Q: What does PBE give for a Zn-on-Li substitution (ZnLi) (site 2 of 2) in Li<sub>4</sub>CuFeCl<sub>8</sub> [C2/m, No. 12] (1/8 substitution)?
A: The substitution energy is 1.7 eV.

Q: What does SevenNet-l3i5 (machine-learned potential) give for the ThTl<sub>3</sub> (111) surface [Pm-3m, No. 221] (film thickness 8.2 Å)?
A: The surface energy is 0.4 J/m^2.